Simulation summary

AgYSr<sub>2</sub>Se<sub>4</sub> in #10 by HSE06 -> average distance from Sr to its 6 nearest neighbors 3.094 Å
LiPtCaSr in #8 by r2SCAN -> average distance from Sr to its 6 nearest neighbors 3.201 Å, average distance from Ca to its 6 nearest neighbors 3.088 Å
SrBa<sub>5</sub>S<sub>3</sub>I<sub>6</sub> in #8 by HSE06+D3 -> average distance from Sr to its 6 nearest neighbors 3.196 Å, average distance from Ba to its 6 nearest neighbors 3.319 Å
BaSrLa2Cu2S6 in Amm2 by r2SCAN -> average distance from Sr to its 6 nearest neighbors 3.098 Å
Sr<sub>4</sub>CdO<sub>5</sub> in #12 by r2SCAN -> average distance from Sr to its 6 nearest neighbors 2.553 Å
SrCaZr2N4 in Imma by r2SCAN -> average distance from Sr to its 6 nearest neighbors 2.415 Å
CaSr<sub>5</sub>As<sub>4</sub>P<sub>2</sub> in #38 by HSE06 -> average distance from Sr to its 6 nearest neighbors 3.151 Å
Ta<sub>2</sub>PbSrO<sub>7</sub> in #5 by HSE06 -> average distance from Sr to its 6 nearest neighbors 2.498 Å, average distance from Pb to its 6 nearest neighbors 2.535 Å
Bi<sub>4</sub>SrBaO<sub>12</sub> in #12 by r2SCAN -> average distance from Sr to its 6 nearest neighbors 2.620 Å, average distance from Ba to its 6 nearest neighbors 2.678 Å
SrCa5Pt3Li3 in Cm by r2SCAN -> average distance from Sr to its 6 nearest neighbors 3.201 Å, average distance from Ca to its 6 nearest neighbors 3.073 Å